Computed values

The carbon–gallium complex (C_O–Ga_i) in beta-Ga2O3 was studied in HSE06 hybrid DFT (remark: C_O–Ga_i(+7) may not be converged), where its Eb for C_O (q = +4) + Ga_i (q = +3) ⇌ (C_O–Ga_i) (q = +7) (energy released on pairing) equals -2.47 eV.

Within HSE06 hybrid DFT, the beryllium–hydrogen complex (Be_Al–H_i) in cubic AlAs (remark: Be_Al–H_i(-2) is lower with its parts further apart) is found to have an Eb for Be_Al (q = -1) + H_i (q = -1) ⇌ (Be_Al–H_i) (q = -2) (energy released on pairing) of -0.39 eV.

Within HSE06 hybrid DFT, the fluorine–strontium complex (F_O–Sr_La) in hexagonal La2O3 (remark: a level of F_O(0) may be missing) is found to have an Eb for neutral pair from neutral constituents (energy released on pairing) of 4.74 eV.

The carbon–vacancy complex (C_N–Va_N) in wurtzite AlN was studied in PBE0, where its Eb for C_N (q = 0) + Va_N (q = +3) ⇌ (C_N–Va_N) (q = +3) (energy released on pairing) equals 0.39 eV, its Eb for C_N (q = 0) + Va_N (q = +2) ⇌ (C_N–Va_N) (q = +2) (energy released on pairing) equals 1.08 eV, its Eb for C_N (q = 0) + Va_N (q = +1) ⇌ (C_N–Va_N) (q = +1) (energy released on pairing) equals 0.58 eV, its Eb for C_N (q = -1) + Va_N (q = +1) ⇌ (C_N–Va_N) (q = 0) (energy released on pairing) equals 0.77 eV, its Eb for C_N (q = -1) + Va_N (q = 0) ⇌ (C_N–Va_N) (q = -1) (energy released on pairing) equals 0.33 eV and its Eb for C_N (q = -1) + Va_N (q = -1) ⇌ (C_N–Va_N) (q = -2) (energy released on pairing) equals -0.07 eV.

The fluorine–vacancy complex (F_O–Va_Hf) in monoclinic HfO2 was studied in HSE06 hybrid DFT (remark: the host may rearrange around F_O–v_Hf(+1); the host may rearrange around v_Hf(0)), where its Eb for F_O (q = +1) + Va_Hf (q = 0) ⇌ (F_O–Va_Hf) (q = +1) (energy released on pairing) equals 0.20 eV.

The tungsten–hydrogen complex (W_In–H_i) in bixbyite In2O3 (Ia-3, cubic) was studied in HSE06 hybrid DFT, where its Eb for W_In (q = +3) + H_i (q = +1) ⇌ (W_In–H_i) (q = +4) (energy released on pairing) equals -0.89 eV and its Eb for W_In (q = +3) + H_i (q = +1) + e⁻ ⇌ (W_In–H_i) (q = +3) (energy released on pairing) equals -0.36 eV.

Within HSE06 hybrid DFT, the indium–chromium complex (In_Si–Cr_i) in diamond cubic Si (Fd-3m, cubic) is found to have an Eb for Fermi level at the valence band maximum (energy released on pairing) of 0.75 eV, an Eb for Fermi level in the middle of the gap (energy released on pairing) of 0.55 eV, an Eb for Fermi level at the conduction band minimum (energy released on pairing) of 0.55 eV and an Eb for neutral pair from neutral constituents (energy released on pairing) of 1.55 eV.

The phosphorus–vacancy complex (P_Si–Va_O) in alpha-quartz SiO2 (P3221, trigonal) was studied in HSE06 hybrid DFT, where its Eb for Fermi level in the middle of the gap (energy released on pairing) equals 0.53 eV and its Eb for neutral pair from neutral constituents (energy released on pairing) equals 1.41 eV.

Within HSE06 hybrid DFT, the fluorine–nitrogen complex (F_O–N_O) in tetragonal HfSiO4 (I41/amd, tetragonal) is found to have an Eb for Fermi level in the middle of the gap (energy released on pairing) of 0.70 eV and an Eb for neutral pair from neutral constituents (energy released on pairing) of 4.31 eV.

The tungsten–vacancy complex (W_In–Va_Ga) in monoclinic ZnGaInO4 (P2/m, monoclinic) (alloy with ordered site occupancy) was studied in PBE0 (remark: W_In–v_Ga can rearrange into a lower defect; W_In(+3) may not be converged; v_Ga(-2) can rearrange into a lower defect; v_Ga can rearrange into a lower defect), where its Eb for W_In (q = +3) + Va_Ga (q = -2) ⇌ (W_In–Va_Ga) (q = +1) (energy released on pairing) equals 2.42 eV.

Within r2SCAN meta-GGA, the aluminum–fluorine complex (Al_Zn–F_O) in B4 ZnO is found to have an Eb for Al_Zn (q = +1) + F_O (q = +1) ⇌ (Al_Zn–F_O) (q = +2) (energy released on pairing) of -0.78 eV.

Within HSE06 hybrid DFT, the lanthanum–tungsten complex (La_Zr–W_Hf) in monoclinic ordered Hf0.5Zr0.5O2 (Pc, monoclinic) (alloy with ordered site occupancy) (remark: some electrons of La_Zr–W_Hf(-5) may be the host's own; La_Zr–W_Hf(-5) may not be converged; some electrons of W_Hf(-4) may be the host's own) is found to have an Eb for La_Zr (q = -1) + W_Hf (q = -4) ⇌ (La_Zr–W_Hf) (q = -5) (energy released on pairing) of -0.19 eV.

Within r2SCAN meta-GGA, the aluminum–oxygen complex (Al_Si–O_i) in β-Si3N4 is found to have an Eb for Al_Si (q = 0) + O_i (q = 0) ⇌ (Al_Si–O_i) (q = 0) (energy released on pairing) of 0.48 eV and an Eb for Al_Si (q = -1) + O_i (q = 0) ⇌ (Al_Si–O_i) (q = -1) (energy released on pairing) of 0.40 eV.

Within HSE06 hybrid DFT, a carbon divacancy (Va_C–Va_C) in 4H-SiC is found to have an Eb for Fermi level at the valence band maximum (energy released on pairing) of -1.39 eV, an Eb for Fermi level in the middle of the gap (energy released on pairing) of 1.22 eV, an Eb for Fermi level at the conduction band minimum (energy released on pairing) of 1.12 eV and an Eb for neutral pair from neutral constituents (energy released on pairing) of 1.66 eV.

Al on Zr's site next to a vacancy of O in monoclinic ZrO2 (P21/c) was studied in HSE06 hybrid DFT, where its Eb for Fermi level in the middle of the gap (energy released on pairing) equals 1.20 eV, its Eb for Fermi level at the conduction band minimum (energy released on pairing) equals -0.13 eV and its Eb for neutral pair from neutral constituents (energy released on pairing) equals 3.75 eV.

The hafnium–hafnium complex (Hf_Al–Hf_Al) in theta-Al2O3 was studied in HSE06 hybrid DFT, where its Eb for Hf_Al (q = +1) + Hf_Al (q = +1) ⇌ (Hf_Al–Hf_Al) (q = +2) (energy released on pairing) equals -0.40 eV, its Eb for Hf_Al (q = 0) + Hf_Al (q = +1) ⇌ (Hf_Al–Hf_Al) (q = +1) (energy released on pairing) equals 0.52 eV and its Eb for Hf_Al (q = 0) + Hf_Al (q = 0) ⇌ (Hf_Al–Hf_Al) (q = 0) (energy released on pairing) equals 0.95 eV.